DFT results

We ran PBEsol on Ga_Zn (site 1 of 3) in tetragonal YbZn11 (I41/amd, No. 141) (sublattice concentration 1/22) and found that its density of states within about 0.4 eV of the Fermi level is 0.790 states/eV per atom.
We ran SevenNet-0 (machine-learned potential) on cubic MnSb2 (Pa-3, No. 205) and found that its formation energy is 0.00 eV per atom.
When the hexagonal InSnSb(11-20) surface (P63mc, No. 186) (film 6.4 angstroms in thickness) is calculated with r²SCAN, the theoretical smallest direct gap is 0.421 eV.
When the rhombohedral Li2SrAg2P2(10-11) surface (R-3m, No. 166) (film 11.0 angstroms in thickness) is calculated with r²SCAN, the electron affinity is 3.00 eV.
We ran HSE06 on Al_Ni^{×} in tetragonal NbMoNi2Al4 (P-4m2, No. 115) (supercell size: 32 atoms, reference: pure elements) (remark: doubtful: it includes the strain energy of another functional's geometry) and found that its formation energy is -1.10 eV.
When a (10-10) film of MgZrAl (slab thickness of about 14 Å, indexed in the ordered cell, Al atoms nearest the surface replaced with In) is calculated with r²SCAN (remark: doubtful: the average over energy may be far from the value at the Fermi level itself, and can even change the other way), the density of states within about 0.2 eV of the Fermi level is 0.731 states/eV per atom.
When the cubic Cu3Ge(311) surface (Pm-3m, No. 221) (film 11.0 angstroms in thickness) is calculated with HSE06, the theoretical band gap is 0.00 eV.
When Hg_Ga in hexagonal LaRh3Ga2 (P6/mmm, No. 191) (x_Hg = 5.56%) is calculated with r²SCAN, the lattice constant a is 5.636 Å, the lattice constant c is 3.844 Å, the mean distance from the doped site to its 6 nearest neighbours is 2.660 Å and the change in volume per atom is 0.797 %.
We ran PBEsol on ScAg2InO4 (P-3m1) and found that its theoretical smallest direct gap is 1.534 eV.
We ran r2SCAN+SOC on the (110) surface of Mg4AgIn5 (P4/mmm) (9.1 Å film) and found that its theoretical band gap is 0.00 eV.
When In_Ga (site 2 of 4) in monoclinic ordered Ga0.8Al0.2P0.6Sb0.4 (Cm, No. 8) (sublattice concentration 1/12) is calculated with r²SCAN, the substitution energy is 0.37 eV.
We ran r²SCAN on the (100) surface of LaIr2SnSb (P4/nmm) (8.8 Å film) and found that its density of states within about 0.2 eV of the Fermi level is 0.601 states/eV per atom.
We ran r2SCAN+D4 on the monoclinic K2AgAuS2(010) surface (C2/m, No. 12) (film 12.6 angstroms in thickness) and found that its ionization potential is 4.78 eV.
When tetragonal MgZrIn6 (P4/mmm, No. 123) is calculated with r2SCAN+D3(BJ)-ATM, the density of states within about 0.4 eV of the Fermi level is 0.420 states/eV per atom.
When HfNbN2 (Pbcm) is calculated with PBEsol, the volume is 10.9 Å³ per atom.
We ran rVV10 on triclinic As4SO3 (P1, No. 1) and found that its density is 4.103 g/cm³, its mean distance to the nearest neighbour is 1.939 Å, its lattice constant a is 5.203 Å, its lattice constant b is 5.204 Å, its lattice constant c is 6.204 Å and its mean distance from S to its 2 nearest neighbours is 2.320 Å.
When the tetragonal ScPd4Au3(100) surface (I4/mmm, No. 139) (film 8.2 angstroms in thickness) is calculated with HSE06, the density of states within about 0.2 eV of the Fermi level is 0.148 states/eV per atom.
We ran MACE-MPA-0 (machine-learned potential) on cubic HfCrFeAl (F-43m, No. 216) and found that its formation energy is -0.17 eV per atom.
We ran r²SCAN on the tetragonal V2In(100) surface (I4/mmm, No. 139) (film 7.9 angstroms in thickness) and found that its surface energy is 2.25 J/m².
We ran PBEsol on the cubic Y6Al2N(111) surface (Fm-3m, No. 225) (film 5.5 angstroms in thickness) and found that its theoretical band gap is 0.00 eV.
When v_Hf^{×} (site 1 of 2) in hexagonal Hf4SnC2As (P-6m2, No. 187) (32-atom simulation cell) is calculated with PBEsol, the density of states within about 0.4 eV of the Fermi level is 0.393 states/eV per atom.
We ran LDA on Ga_Si in orthorhombic Ag2SiS3 (Cmc21, No. 36) (sublattice concentration 1/6) and found that its theoretical widest gap near the Fermi level is 0.932 eV and its theoretical gap between filled and empty levels is 0.000 eV.
We ran r2SCAN+D3(BJ)+SOC on the orthorhombic Mg6Ga5Al(001) surface (Immm, No. 71) (film 6.4 angstroms in thickness) (remark: doubtful) and found that its density of states within about 0.2 eV of the Fermi level is 0.313 states/eV per atom.
When Bi_Te (next to 6 Pb) in tetragonal Pb3SnSeTe3 (P4mm, No. 99) (sublattice concentration 1/12) is calculated with vdW-DF, the theoretical widest gap near the Fermi level is 0.354 eV and the theoretical gap between filled and empty levels is 0.000 eV.